HSE06 on r2SCAN geometries gives an O atom (bonded to 1 In, 1 Ga and 1 Zn; 3.65 Å from the defect) at an O vacancy (charge 0; the missing O was bonded to 2 In and 2 Zn; nearest metals In at 2.1 Å, In at 2.1 Å, Zn at 2.5 Å, Zn at 2.6 Å and Ga at 3.7 Å) in low-density amorphous InGaZnO4 (5.24 g/cm³) (remark: such values missed their lab check; a learned potential made the glass; includes a lasting rearrangement of the glass) a ¹⁷O C_Q of 5.16 MHz.